Calculated properties

crystal, method, remark, log₁₀ of the second-order rate constant (cm³ molecule⁻¹ s⁻¹) in the infinite-pressure limit at 100 °C, log₁₀ of the second-order rate constant (cm³ molecule⁻¹ s⁻¹) in the infinite-pressure limit at 200 °C, log₁₀ of the second-order rate constant (cm³ molecule⁻¹ s⁻¹) in the infinite-pressure limit at 300 °C, log₁₀ of the second-order rate constant (cm³ molecule⁻¹ s⁻¹) in the infinite-pressure limit at 400 °C
the gas-phase protolysis Mo(CH2CHCH2)Cp(CO)2 + N2H4 → Mo(NH2NH)Cp(CO)2 + CH3CHCH2, transition-state theory with Eckart tunneling on PBE0-D3(BJ)//ωB97X-D3(BJ), the same calculation in ωB97M-V missed its lab check on rates, -28.7, -25.7, -23.7, -22.2
gas-phase protolysis Si(CH3)3(N(CH3)2) + HCl → SiCl(CH3)3 + HN(CH3)2, transition-state theory with Eckart tunneling on r²SCAN-D4//ωB97X-D3(BJ), "the same calculation in ωB97M-V missed its lab check on rates; overstated, as the saddle lies below the reactants", -15.9, -15.6, -15.3, -15.1
the gas-phase protolysis SiCl(CH3)3 + HI → SiI(CH3)3 + HCl, transition-state theory with Eckart tunneling on ωB97M-V//ωB97X-D3(BJ), this method missed its lab check on rates, -35.2, -30.5, -27.4, -25.2
protonolysis reaction SiH3N(CH3)2(g) + HCl(g) → SiH2ClN(CH3)2(g) + H2(g), transition-state theory with Eckart tunneling on PW6B95-D3(BJ)//ωB97X-D3(BJ), the same calculation in ωB97M-V missed its lab check on rates, -28.4, -25.2, -23.1, -21.6